When Hf4VCN4 (space group R3m) is calculated with SevenNet-l3i5 (machine-learned potential), the bulk modulus K is 251 GPa. We ran r2SCAN on AlSb (space group P4/mmm) (remark: doubtful: it includes the strain energy of another functional's geometry) and found that its formation energy from the elements is 0.34 eV/atom. Experiment gives AlSb (cubic, F-43m) a formation enthalpy of -50.2 kJ/mol (298 K). When Ba2CaSn3O9 (space group Cmmm) is calculated with PBEsol, the electron band mass is 0.18 m₀. When PbZnSe2 (space group P3m1) is calculated with PBEsol, the cell volume per atom is 29.0 Å3/atom. When aluminium nitride (+1.5% biaxial strain parallel to (0001)) is calculated with PBEsol, the lattice constant a is 3.162 angstrom, the lattice parameter c is 4.942 angstrom, the ρ is 3.182 g/cm³, the average nearest-neighbor distance is 1.909 angstrom, the shortest center-to-vertex distance in the N coordination polyhedron is 1.909 angstrom and the d_max from N to its first coordination shell is 1.910 angstrom. As measured, unstrained AlN (P63mc) has a = 3.111, c = 4.978 Å. As measured, unstrained AlN (wurtzite, P63mc) has a density of 3.26 g/cm³ (300 K). We ran PBE on NaC (space group I41/acd) (+1.5% biaxial strain in the (001) plane) and found that its lattice strain Δd/d0 of the (001) planes is -0.838 %. When ordered Sc0.5In0.5N (space group R-3m) ((0001) biaxial strain, ε∥ = +3.6%, ε⊥ = 0) is calculated with r2SCAN, the computed VBM–CBM gap is 2.14 eV. When Ti8C5 (space group R-3m) (+1% biaxial strain parallel to (11-20)) is calculated with r²SCAN+D3(BJ)-ATM, the mean density of states in a window of roughly ±0.4 eV centred on EF is 0.476 states/eV per atom, the energy relative to the unstrained structure is 3.070 meV/atom and the mean in-plane normal stress in the tension-positive convention is 3.899 GPa.